Simulation summary

Formula  Symmetry  Method  Remark  Formation energy referenced to the Pm-3m phases of CoIn4 and CoMg4 [meV/atom]
cubic intermetallic CoMgIn3  Pm-3m  r2SCAN meta-GGA  doubtful: the cell and its end members may not have kept one structure  -28.74